DFT results

| crystal | space group | system | functional | remark | common logarithm of the equilibrium pair formation constant at 100 °C (pairs over the product of unbound solutes, each normalised per host atom, at infinite dilution) | common logarithm of the equilibrium pair formation constant at 400 °C (pairs over the product of unbound solutes, each normalised per host atom, at infinite dilution) |
|---|---|---|---|---|---|---|
| Cu | No. 225 | H_i-O_i defect pair, supercell size: 108 sites | PBEsol on rescaled r2SCAN geometries | not checked against measurements; only an order of magnitude, with no vibrational entropy | 1.8 | 1.7 |